## tetragonal MoO₂(100) deposited on hexagonal Zn(0001)
r2SCAN+rVV10 results
work of separation per unit area: 0.67 J/m²
shortest nearest-neighbor distance across the interface: 2.14 angstrom
contact potential: 1.94 eV

## fcc Ag(100) contact on orthorhombic CrSBr(001)
r2SCAN+rVV10 with HSE06 band edges results
remark: this method failed a lab check: a barrier's change between two metals on one substrate
n-SBH: 0.36 eV
p-SBH: 1.37 eV

## tetragonal HfH₂(101) deposited on cubic SrN₂O₆(100)
r2SCAN+rVV10 results
shortest nearest-neighbor distance across the interface: 1.80 angstrom
interfacial dipole energy: -1.34 eV

## tetragonal La₂O₂Te(103) grown on cubic Rb₂O(111)
r2SCAN+rVV10 with HSE06 band edges results
valence-band edge of La₂O₂Te above that of Rb₂O: -0.31 eV
conduction-band edge of La₂O₂Te above that of Rb₂O: -0.44 eV

## fcc Ac(111) deposited on 4H-CdBr₂(0001) [4H polytype]
r2SCAN+rVV10 results
shortest nearest-neighbor distance across the interface: 3.28 angstrom
interfacial dipole energy: -1.36 eV

## orthorhombic BaTiO₃(100) grown on cubic GeTe(100)
r2SCAN+rVV10 with HSE06 band edges results
valence-band edge of BaTiO₃ above that of GeTe: -2.18 eV
conduction-band edge of BaTiO₃ above that of GeTe: 1.06 eV

## film of Ni₃Sn₄ on GaAs(100)
r2SCAN results
interface energy: 0.84 J/m²

## Al0.0625Ga0.9375N/AlN on Al0.625Ga0.375N(0001)
HSE06 + spin-orbit coupling results
remark: this method failed a lab check: barrier for holes
valence-band edge of Al₀.₀₆₂₅Ga₀.₉₃₇₅N above that of AlN: 0.677 eV

## cubic CeO₂(110) deposited on tetragonal CuBSe₂(101)
r2SCAN+rVV10 results
work of separation per unit area: 0.94 J/m²
shortest nearest-neighbor distance across the interface: 1.84 angstrom
interfacial dipole energy: -1.70 eV

## LaY₀.₅Al₀.₅O₃/Ag₀.₅K₀.₅SbO₃, coherently strained to (001)-oriented PbTi₀.₇₅Ge₀.₂₅O₃
a dielectric-dependent hybrid + spin-orbit coupling results
valence-band edge of LaY0.5Al0.5O3 above that of Ag0.5K0.5SbO3: -0.721 eV
calculated band gap of LaY0.5Al0.5O3: 6.823 eV
calculated band gap of Ag0.5K0.5SbO3: 1.159 eV

## Si/Ge₀.₂₁₈₇₅Si₀.₇₈₁₂₅, coherently strained to (110)-oriented Si
HSE06 + spin-orbit coupling results
conduction-band edge of Ge0.21875Si0.78125 above that of Si: 0.056 eV
valence-band edge of Si above that of Ge0.21875Si0.78125: -0.240 eV
calculated band gap of Si: 1.123 eV
calculated band gap of Ge0.21875Si0.78125: 0.938 eV

## amorphous CaMgO₂/GaN
r2SCAN with hybrid band edges results
remark: a learned potential made the glass; this method failed a lab check: barrier for electrons
conduction-band edge of CaMgO₂ above that of GaN: 0.585 eV

## CsCl-type NdHg(111) contact on monoclinic Nb₂O₅(100)
r2SCAN+rVV10 with HSE06 band edges results
remark: this method failed a lab check: a barrier's change between two metals on one substrate; 4f levels left out
n-SBH: 0.23 eV
p-SBH: 3.88 eV

## cubic ZnS(110) grown on cubic Si(110), lattice match 2
r2SCAN+rVV10 results
remark: this method missed its lab check
valence-band edge of ZnS above that of Si: -1.56 eV
conduction-band edge of ZnS above that of Si: 0.40 eV
measured: the interface of Si with ZnS: valence band offset = 0.7 eV (in size, (111) face)

## Ti₂CCl₂–monolayer PtS₂ interface
r2SCAN+rVV10 with HSE06 band edges results
remark: this method failed a lab check: a barrier's change between two contacts, against spectra
n-SBH: 0.431 eV
p-SBH: 2.219 eV

## film of YGa₆ on Ge(110)
r2SCAN with HSE06 band edges results
remark: this method failed its lab check
n-SBH: 0.13 eV
p-SBH: 0.52 eV

## FeB-type ZrGe(010) contact on monoclinic Ta₂O₅(100)
r2SCAN+rVV10 with HSE06 band edges results
remark: this method failed a lab check: a barrier's change between two metals on one substrate
n-SBH: 0.35 eV
p-SBH: 4.33 eV

## epitaxial Sr₀.₂₅Ba₀.₇₅O deposited on Si(100), with 0 added O atoms
r2SCAN+rVV10 results
remark: not checked against measurements
out-of-plane electronic dielectric constant of the film: 3.89

## tetragonal TlSe(100) deposited on hexagonal LaBr₃(101̄0)
r2SCAN+rVV10 results
work of separation per unit area: 0.27 J/m²
shortest nearest-neighbor distance across the interface: 3.27 angstrom
interfacial dipole energy: -0.18 eV

## amorphous Sc0.6Ga0.4O1.5 on monolayer WSe2
dielectric-dependent PBE0 results
remark: a learned potential made the glass; this method failed its lab check
calculated insulator band gap: 5.424 eV

## interface between crystalline Cd₃Al and amorphous Al₂O₃
r2SCAN with HSE06 band edges results
remark: a learned potential made the glass; doubtful
p-SBH: 4.572 eV

## Pmc21 InGaN2(010) [wurtzite (10-10)] on P41212 SiO2(001)
r2SCAN+rVV10 with HSE06 band edges results
valence-band edge of InGaN₂ above that of SiO₂: 2.72 eV
conduction-band edge of InGaN₂ above that of SiO₂: -3.24 eV

## film of PtBi on AlN(0001)
r2SCAN with HSE06 band edges results
remark: this method failed its lab check
n-SBH: 2.85 eV
p-SBH: 2.76 eV

## interface between crystalline Ni₃W and amorphous ZrO₂
r2SCAN results
remark: a learned potential made the glass; this method failed its lab check
EWF: 4.188 eV